Within transition-state theory on r²SCAN+rVV10 (no better than guessing on published processes), the initial uptake of tetrakis(dimethylamido)hafnium after the inhibitor (diethylamino)trimethylsilane (100 Pa; a layer with a one-molecule gap in each cell wherever it stays) on bare W(110) versus amorphous Si3N4 with 4.3 NH2 and 4.3 NH per nm² (gas-phase precursor at a pressure of 10 Pa) (remark: this method missed its lab check on sticking probabilities; first steps on ideal surfaces, not a film's selectivity; one patch of a glass that a learned potential made; the slab has a lower form; this approach missed its lab check on selectivity; uptake on W(110) may be too high) is found to have a log10 of the relative uptake rate on W(110) versus Si3N4 at 150 °C of 0.8, a log10 of the relative uptake rate on W(110) versus Si3N4 at 250 °C of 2.3 and a log10 of the relative uptake rate on W(110) versus Si3N4 at 350 °C of 3.5.